Computed values

Ca2Mg12Au7 (No. 174) was studied in r²SCAN, where its mean Bader basin volume (Ca) equals 15.4 Å³, its mean Bader basin volume (Mg) equals 7.3 Å³ and its mean Bader basin volume (Au) equals 46.0 Å³.

Within r2SCAN+rVV10, C19H13IN2O2 (P21) is found to have a mean Bader basin volume (C) of 9.9 Å³, a mean Bader basin volume (H) of 6.5 Å³, a mean Bader basin volume (O) of 18.4 Å³, a mean Bader basin volume (N) of 13.5 Å³ and a mean Bader basin volume (I) of 41.7 Å³.

Fr4Ag3F10 (No. 139) was studied in r²SCAN, where its mean Bader basin volume (Fr) equals 36.1 Å³, its mean Bader basin volume (Ag) equals 14.6 Å³ and its mean Bader basin volume (F) equals 14.2 Å³.

ZrCoRuAl (No. 216) was studied in r²SCAN, where its mean Bader basin volume (Zr) equals 12.2 Å³, its mean Bader basin volume (Co) equals 15.9 Å³, its mean Bader basin volume (Ru) equals 22.4 Å³ and its mean Bader basin volume (Al) equals 7.7 Å³.

TaRh2Ir8 (No. 12) was studied in r²SCAN, where its mean Bader basin volume (Ta) equals 10.8 Å³, its mean Bader basin volume (Rh) equals 13.2 Å³ and its mean Bader basin volume (Ir) equals 15.1 Å³.

Within r²SCAN, NaEuVO4 (No. 63) is found to have a mean Bader basin volume (Na) of 9.2 Å³, a mean Bader basin volume (Eu) of 17.6 Å³, a mean Bader basin volume (V) of 7.9 Å³ and a mean Bader basin volume (O) of 17.3 Å³.

Within r²SCAN, Sr2MnCrN4 (No. 59) is found to have a mean Bader basin volume (Sr) of 17.1 Å³, a mean Bader basin volume (Mn) of 13.1 Å³, a mean Bader basin volume (Cr) of 8.0 Å³ and a mean Bader basin volume (N) of 15.6 Å³.

Within r²SCAN, CdGeAsP (No. 24) is found to have a mean Bader basin volume (Cd) of 22.1 Å³, a mean Bader basin volume (Ge) of 18.2 Å³, a mean Bader basin volume (As) of 28.4 Å³ and a mean Bader basin volume (P) of 26.5 Å³.

CaNi2Si (No. 166) was studied in r²SCAN, where its mean Bader basin volume (Ca) equals 14.4 Å³, its mean Bader basin volume (Ni) equals 17.1 Å³ and its mean Bader basin volume (Si) equals 18.8 Å³.

Within r²SCAN, Ca8Sb4H2O (No. 139) is found to have a mean Bader basin volume (Ca) of 14.6 Å³, a mean Bader basin volume (Sb) of 52.0 Å³, a mean Bader basin volume (O) of 16.4 Å³ and a mean Bader basin volume (H) of 10.8 Å³.

AgVF5 (No. 15) was studied in r2SCAN+U, where its mean Bader basin volume (Ag) equals 19.9 Å³, its mean Bader basin volume (V) equals 6.6 Å³ and its mean Bader basin volume (F) equals 14.9 Å³.

Pb2ScNbO6 (No. 14) was studied in r²SCAN, where its mean Bader basin volume (Pb) equals 19.6 Å³, its mean Bader basin volume (Sc) equals 8.2 Å³, its mean Bader basin volume (Nb) equals 8.8 Å³ and its mean Bader basin volume (O) equals 12.9 Å³.